amorphous indium zinc oxide with an atomic In:Zn ratio of 1:2, O atom (neighbours Zn at 1.95 Å (which has 4 O), Zn at 1.98 Å (4 O), In at 2.04 Å (5 O), Zn at 2.06 Å (4 O); 3.08 Å from the defect) at an O vacancy with one H 3.9 Å away (charge -1; as H on metal; the missing O was bonded to 1 In and 3 Zn; the metals nearest to the vacant site are In at 1.7 Å, Zn at 1.8 Å, In at 2.4 Å, In at 2.5 Å and Zn at 3.2 Å); HSE06 ΔSCF on r2SCAN geometries (remark: not checked against measurements; a learned potential made the glass; it may ionize in a larger cell; metals trap two of the electrons, and in HSE06 such forms are almost never as stable as charge +1; includes a lasting rearrangement of the glass; without the cell's charged background, about 0.2 eV higher per unit of positive charge); XPS chemical shift ΔEb of the O 1s level relative to its mean in the defect-free film -0.12 eV
the aqueous cleavage of the Ge-O bond of Ge(GeH3)2(OH)-OGeH3 (a cluster model of germanium's native oxide) by HF, 3 further explicit waters, etchant at 1 mol/L, associative path; ωB97M-V/SMD//B3LYP-D4 (remark: this method missed its lab check; the change with temperature is unreliable); maximum Gibbs energy rise from the reactants or any minimum to a later transition state at 80 °C 60.2 kJ mol⁻¹; base-10 logarithm of the per-bond Eyring rate in s⁻¹ at 80 °C and an etchant concentration of 1 mol L⁻¹ 4.0
rock salt GaN with Be on 4.17% of the cation sites and Sn on 4.17% of the cation sites, stress-free, one quasi-random Ga44Be2Sn2N48 cell; DFT-PBEsol (remark: the same calculation in r2SCAN+rVV10 missed its lab check); energy difference from the wurtzite phase, E − E_wurtzite 825.4 meV per formula unit
aqueous [TiCl2(OH)2(H2O)2]⁻, distorted octahedral, doublet; B3LYP-D4/C-PCM with no outer waters; distance from the most positive H to its bonded O atom 0.971 Å; zero-point energy correction 195.9 kJ mol⁻¹; ligancy of Ti 6
the aqueous cleavage of the Hf-O bond of Hf(OSiH3)2(OH)-OSiH3 (a cluster model of a silicate of Hf) by HF2⁻, 3 further explicit waters, etchant at 1 mol/L, a path on which the metal first binds the new group; ωB97M-V/C-PCM//B3LYP-D4 (remark: this method missed its lab check; includes the metal's uptake of water; the metal may hold too few waters; forms with a further bridge, which can be much lower, were left out); Gibbs free energy of association of the separated reactants into the reactant complex at 25 °C -63.5 kJ mol⁻¹; first transition-state free energy referenced to the reactants at infinite separation (hafnium–fluorine bond formation, 25 °C) -33.1 kJ mol⁻¹; ΔG(INT1) at 25 °C relative to separated reactants (scissile bond intact, incoming non-water ligand coordinated to the metal) -103.0 kJ mol⁻¹; relative free energy of TS2 at 25 °C (Hf-F bond formation, separated reactants taken as zero) -74.5 kJ mol⁻¹; G_rel of intermediate 2 after coordination of a new non-water ligand to the metal and before bond cleavage (25 °C, reference: separated reactants) -139.4 kJ mol⁻¹; free energy of the H-transfer transition state TS3 relative to the isolated reactants at 25 °C -111.7 kJ mol⁻¹
chlorine–oxygen-vacancy complex in the vicinity of the Si(001)–Si4O5N2 interface, 0.3 Å into the amorphous Si4O5N2 from interface 1; HISS (remark: one site in one model; the passivant doesn't stay bonded at the defect; its depth differs with its charge; not checked against measurements); energy gained on binding a free chlorine atom when the Fermi level lies at the conduction band minimum of silicon 2.28 eV
θ-Al2O3 in C2/m, Ga on Al's site next to Si on Al's site, charge -1, C1 symmetry, local vibrational mode: the only one, mainly a stretch of O-Si; DFT-r2SCAN (remark: its lab check passed, but had no case like this); harmonic frequency ω 1052 cm^-1; harmonic LVM frequency ω with ³⁰Si instead of ²⁸Si as the defect Si atom 1048 cm^-1; harmonic vibrational frequency with ¹⁸O substituted for ¹⁶O at an O site 1.65 Å from the defect Si atom 1009 cm^-1
rhombohedral yttrium oxyfluoride, Rh(Y) defect; DFT-r2SCAN (remark: the spin is unsure); local magnetic moment on the Rh atom in charge state -3, within its PAW sphere 0.89 μB
Al0.75Sc0.25N with 6.25% cation-site Hf doping compensated by 2.08% cation-site vacancies in the layered-hexagonal (h-BN-type) phase, layers held planar, clamped to the wurtzite phase's (0001) plane at 0% biaxial strain, one quasi-random Al32Sc12Hf3N48 cell; HSE06 on r2SCAN+rVV10 geometries (remark: this method missed its lab check); theoretical band gap (counting any defect levels) 2.72 eV
Al in Fm-3m, O-S pair (interstitial O and S off-centre on a vacant Al site), 108-site supercell, 2.79 Å apart, sharing no host neighbours, O beside 3 Al, S beside 3 Al; PBEsol on rescaled r2SCAN geometries (remark: not checked against measurements; may include binding to the vacancy beside S); binding energy of the complex (positive if association is favoured) 0.034 eV
amorphous indium gallium oxide with an atomic In:Ga ratio of 1:2, O atom (neighbours Ga at 1.88 Å (which has 5 O), In at 2.16 Å (5 O), In at 2.20 Å (5 O), Ga at 2.20 Å (5 O); 1.39 Å from the defect) at an O vacancy (charge 0; the missing O was bonded to 2 In and 2 Ga; nearest metals In at 1.8 Å, Ga at 2.1 Å, Ga at 2.1 Å, In at 2.6 Å and Ga at 3.3 Å); LAK ΔSCF on r2SCAN geometries (remark: not checked against measurements; a learned potential made the glass); XPS chemical shift ΔEb of the O 1s level relative to its mean in the defect-free film 0.18 eV
OH-terminated anatase TiO2(001) (4.7 terminal OH nm⁻²), O atom (bonded to H and C, and to Ti of the surface) of intact adsorbed BuOH, coverage 0.78 per nm²; r2SCAN on r2SCAN+rVV10 geometries (remark: the real surface's full reconstruction is left out); ground-state partial charge on O from Bader analysis -1.23 e; Bader charge on O in the core-hole state, including the charge of the hole -0.79 e; gain in QTAIM electron population of the adsorbate due to the core hole (exaggerates the charge transfer) 0.16
monoclinic zirconia, Al(Zr)–C(O), charge +2, at a 3-fold site of O, C1 symmetry, local vibrational mode: the 2nd highest of 2, mainly a stretch of O-C; PBEsol at r2SCAN's lattice (remark: its lab check passed, but had no case like this); harmonic frequency ω 1036 cm^-1
Pb at the coincidence interface of Cu(111) with N-terminated TiN(111), one solute atom per 0.66 nm², matched at 4:3 surface cells, rotated by 30°, TiN strained by -2.4% and -2.4%; RPBE (remark: the same calculation in r2SCAN missed its lab check; an idealized interface, with no sites tried inside the TiN); Rice-Wang strengthening energy per solute atom (positive = strengthening, negative = embrittling), solute remaining on the TiN surface -2.96 eV
CCHCHCHC(ads) on N-precovered Ir(111) with an N areal density of 3.9 × 10^14 cm⁻², 1.03 nm² cell; rev-vdW-DF2 (remark: this method missed its lab check on clean surfaces); E_form using CH4 gas and H2 gas as references 5.18 eV; coverage-induced change in adsorption energy from the clean surface (positive if weaker) 0.85 eV
interstitial Ga near the interface of amorphous Al2O3 on amorphous InGa3Zn2O8, 1.8 Å into the amorphous InGa3Zn2O8 from interface 1, bonded to 4 O at charge +3, bonded to 3 O + 1 Zn at charge +1, Fermi level at the VBM of amorphous InGa3Zn2O8, against α-Ga; DFT-HSE06 (remark: one site in one model; not converged with the cell's size; a hybrid's energy for a metal is a doubtful reference; not checked against measurements); E_form(q = +2) -4.83 eV